{"compound": "clean (110)-oriented NiAl surface", "system": "Cl atom (bonded to P; one of 3 alike) of intact adsorbed PCl3, areal coverage of 1.08 per square nanometer", "method": "r2SCAN+rVV10", "remark": "at best metastable, as a reacted form is lower", "bond length Cl-P [Å]": 2.08, "height above the adsorbate-free surface's top heavy atom [Å]": 3.1}